r²SCAN run on InGaZnO4 in a low-density amorphous state at 5.53 g/cm³, O atom (bonded to 2 In, 1 Ga and 1 Zn; 3.59 Å from the defect) at an O vacancy (charge +2; the missing O was bonded to 2 In and 1 Zn; nearest metals Zn at 2.8 Å, In at 2.9 Å, Zn at 3.2 Å, In at 3.3 Å and Ga at 3.6 Å) (remark: not checked against measurements; a learned potential made the glass; without the cell's charged background, about 0.2 eV higher per unit of positive charge; with the core hole its sign may differ) finished: O 1s binding energy shift in the initial-state approximation, relative to the O mean in the pristine film = 0.12 eV, initial-state O 1s core-level binding energy shift relative to the same atom in the defect-free structure = 0.09 eV